DFT results

Q: What does r²SCAN give for Al at the coincidence interface of Ru(0001) with Ti(0001) (most stable site, one solute atom per 1.01 nm², matched at 16:13 surface cells, rotated by 13.9°, Ti strained by 2.2% and 2.2%) (remark: an idealized interface, with no sites tried inside the Ti)?
A: The shortest Al-Ru distance from the solute is 2.61 Å, the net Bader charge of the Al solute is 2.03 e, the local magnetic moment of the Al solute from Hirshfeld analysis is 0.00 μ_B and the atomic volume of the Al solute (Voronoi) is 13.9 Å^3.